Computed values

| formula | system | theory | remark | ²⁷Al isotropic hyperfine coupling constant [MHz] | axial part b of the aluminum-27 hyperfine interaction (A∥ = A_iso + 2b) [MHz] |
|---|---|---|---|---|---|
| corundum (Al₂O₃) | La-for-Al substitution, charge +2, spin 1, about C1 symmetry, nucleus: Al with 5 O at 1.78 to 2.01 Å, 2.25 Å from the atom with the most spin, mean of 2 alike | HSE06 | the isotropic part lacks core polarization | -10.0 | -0.19 |